compound  space group  case  method  substitution energy [eV]
B1 Mg2 Ni3  R-3m  gold substitutional on nickel, substituted fraction x = 1/12  r2SCAN  0.24